{"formula": "tetragonal Bi₂HfSrSb₄", "sg": "P4/mmm", "xc": "PET-OMat-S (machine-learned potential)", "remark": "doubtful: the cell and its end members may not have kept one structure", "enthalpy of mixing ΔH_mix from the P4/mmm end members SrHfBi₆ and SrHfSb₆ [meV/atom]": -19.53}